DFT results

## bare (100) face of TiN, surface Ti atom (bonded to 5 N, and to C of the adsorbate; 0.1 Å above the adsorbate-free surface's top heavy atom; one of 2 alike) beside intact adsorbed C2H2, coverage 0.86 per nm²
r2SCAN+rVV10 results
shortest bond length Ti-N: 2.11 Å
longest bond length Ti-N: 2.26 Å
bond length Ti-C (to the adsorbate): 2.16 Å